Simulation summary

* ST12 elemental silicon: LDA calculated energy band gap 1.06 eV [lab value: Si (phase not stated): band gap = 1.12 eV (298 K, indirect, bulk)]